amorphous InGaZnO4 with a low mass density of 5.24 g cm⁻³, Zn atom (neighbours O at 1.88 and 1.89 Å; H at 1.56 Å; nearest metal Zn at 2.93 Å; 1.56 Å from the defect) at an O vacancy with one H 2.5 Å away (charge 0; as H on metal; the missing O was bonded to 1 Ga and 2 Zn; the metals nearest to the vacant site are Ga at 1.7 Å, Zn at 1.8 Å, Zn at 2.2 Å, Ga at 3.5 Å and Zn at 3.6 Å); HSE06 on r²SCAN geometries (remark: a learned potential made the glass; this form is never the stable one in HSE06); site-projected s spin magnetisation (PAW sphere) -0.002 electrons; l = 1 projected spin population in the atom's PAW augmentation sphere 0.006 electrons; d-orbital spin population in the atom's PAW sphere 0.007 electrons